DFT (PBEsol) gives Nb₄Ta₃Sc (P4/mmm, No. 123) an incompressibility of 163 GPa.